DFT results

formula & symmetry & method & G-modulus [GPa] & tensile modulus [GPa] \\
\hline
C15 RbBi$_2$ & - & r²SCAN+rVV10 & 11 & 29 \\
YAuSi (yttrium gold silicide) & P6$_3$mc & DFT-PBEsol & 46 & 119 \\
Fe-Be compound FeBe$_3$ & Pm$\bar{3}$m & DFT-r2SCAN & 115 & 276 \\
GdBiTe$_3$ (gadolinium bismuth telluride) & R3m & DFT-r2SCAN & 15 & 36 \\
Mg$_2$CdO$_3$ (magnesium cadmium oxide) & P$\bar{3}$m1 & DFT-PBEsol & 83 & 210 \\
α-Zr$_5$Si$_4$ & - & DFT-r2SCAN & 89 & 221 \\
Sc$_3$CoGe$_3$ (scandium cobalt germanide) & C2/m & DFT-r2SCAN & 69 & 170 \\
AgCuHgSnS$_4$ & I$\bar{4}$ & r²SCAN+rVV10 & 18 & 48 \\
CaZnO2 & Pnma & DFT-r2SCAN & 64 & 160 \\
TbMn$_6$Ge$_6$ (terbium manganese germanide) & P6/mmm & DFT-r2SCAN & 96 & 233 \\
fluorite-type radium fluoride & - & DFT-r2SCAN & 22 & 59 \\
CuFeO$_3$ (copper iron oxide) & Cmmm & r²SCAN+U & 66 & 176 \\
Cu2MnAl-type Mn$_2$CoAl & - & DFT-r2SCAN & 79 & 196 \\
RbMn$_2$S$_4$ (rubidium manganese sulfide) & P2/m & DFT-r2SCAN & 18 & 47 \\
grossite (calcium dialuminate) & - & DFT-r2SCAN & 49 & 129 \\
Sb(TeO$_3$)Cl & Pnma & r²SCAN+rVV10 & 14 & 37 \\
V$_2$Si$_4$O$_{11}$ & P$\bar{1}$ & r²SCAN+U & 53 & 135 \\
CaV$_3$O$_8$ (calcium vanadium oxide) & P2$_1$/m & r²SCAN+U & 48 & 120 \\
Sc$_3$Hf$_2$Sb$_3$ (scandium hafnium antimonide) & P6$_3$/mcm & DFT-r2SCAN & 51 & 129 \\
CuAsTe & Pnma & r²SCAN+rVV10 & 23 & 61 \\
Pd3Ag4 & Immm & DFT-r2SCAN & 42 & 115 \\
BaFe2(P2O7)F2 & Pmmn & r²SCAN+U & 36 & 95 \\
Ba$_4$Fe$_2$Se$_4$I$_5$ & I4/m & DFT-r2SCAN & 13 & 34 \\
Ni3Sb2Te2 & Cm & r²SCAN+rVV10 & 45 & 116 \\
NaAcS$_2$ (sodium actinium sulfide) & I4$_1$/amd & DFT-r2SCAN & 24 & 60 \\
Ca-Ni-Pd compound Ca$_2$NiPd$_2$ & Cmce & DFT-r2SCAN & 30 & 80 \\
Ta$_4$GaC$_3$ (tantalum gallium carbide) & P6$_3$/mmc & DFT-r2SCAN & 158 & 392 \\
Mg2ZnO3 & P-3m1 & r²SCAN+rVV10 & 107 & 269 \\
Hf-Ta-Re compound HfTaRe$_2$ & Fm$\bar{3}$m & DFT-r2SCAN & 119 & 310 \\
Cd$_3$BeS$_4$ (cadmium beryllium sulfide) & Pmn2$_1$ & DFT-r2SCAN & 24 & 65 \\
FeRh3Al4 & P4/mmm & DFT-r2SCAN & 111 & 279 \\
PbNb$_5$Se$_8$ (lead niobium selenide) & C2/m & DFT-r2SCAN & 35 & 91 \\